First-principles data

* WAu5ZnPd intermetallic (space group Fmm2): MACE-MPA-0 (machine-learned potential) (remark: doubtful: the cell and its end members may not have kept one structure) excess enthalpy over a mechanical mixture of Fmmm WAu5Pd2 and Fmmm WAu5Zn2 -21.02 meV/atom